Simulation summary

* low-density amorphous InGaZnO4 (4.75 g/cm³), O atom (bonded to 1 In and 2 Ga; 2.02 Å from the defect) at an O vacancy (charge +2; the missing O was bonded to 1 In and 2 Ga; nearest metals In at 2.0 Å, Ga at 2.7 Å, Ga at 3.0 Å, Ga at 3.2 Å and Ga at 3.7 Å): LAK on r2SCAN geometries (remark: such values missed their lab check; a learned potential made the glass; includes a lasting rearrangement of the glass) ¹⁷O quadrupolar coupling constant C_Q 5.33 MHz